| Formula | Symmetry | Method | Result |
|---|---|---|---|
| Rb2RuTa3O12 | No. 166 | r2SCAN meta-GGA | average Rb Bader charge 0.92 e; average Ru Bader charge 2.45 e; average Ta Bader charge 3.06 e; average O Bader charge -1.12 e |
| Ba13Bi11O36 | No. 2 | r2SCAN meta-GGA | DOS at the Fermi level 0.13 per eV per atom |